First-principles data

Within optB88-vdW//rev-vdW-DF2, the reaction Ni(tmeda)Cl2* → Ni(CH3N(CH2)CH2CH2N(CH3)CH3)Cl2* + H* on Ni/Si-terminated NiSi(111) precovered with 2.6 Si per nm² (1.54 nm² cell, tmeda: tetramethylethylenediamine) (remark: the same calculation in rev-vdW-DF2 missed its lab check on clean surfaces' barriers; an adsorbed state may be short-lived) is found to have a reaction barrier measured from the adsorbed reactant of 2.02 eV.

the reaction Mo(cyclo[CCHCHCHCHCH])* → Mo* + cyclo[CCHCHCHCHCH]* on Si-terminated hexagonal MoSi2(10-11) was studied in rev-vdW-DF2 (remark: this method missed its lab check; the saddle has no imaginary mode on a rigid slab), where its reaction barrier measured from the adsorbed reactant equals 1.83 eV.

Within optB88-vdW//rev-vdW-DF2, B atom transfer from adsorbed BBB to the Si-terminated TaSi2(10-12) surface, leaving B2* (remark: the same calculation in rev-vdW-DF2 missed its lab check; the surface itself rearranges; the saddle has no imaginary mode on a rigid slab) is found to have a reaction barrier measured from the adsorbed reactant of 0.32 eV.

Within rev-vdW-DF2, the reaction Al(CH3)F* → AlF* + CH3* on Al-terminated γ-TiAl(110) (remark: this method missed its lab check; only an estimate, as no saddle converged; the top lies below the separated reactants or products) is found to have a reaction barrier measured from the adsorbed reactant of 0.53 eV.